rhombohedral In4CdP4Se(11-20) slab [R3m], 6.3 Å film by r2SCAN meta-GGA → mean distance to the nearest neighbour 2.527 Å, distance between the film's outermost nuclei 4.623 Å, shortest distance between two atoms 2.478 Å
hexagonal Cd3S2Se [P6_3mc] by Stillinger-Weber (force field) → volume 25.8 Å³/atom
V3Ni [Pm-3n], Al substituting for Ni, 1 in 8 by DFT (PBEsol) → substitution energy 0.10 eV
Pd2Au8InSn [P-1] by r2SCAN meta-GGA → mean distance from Sn to its 12 nearest neighbours 2.939 Å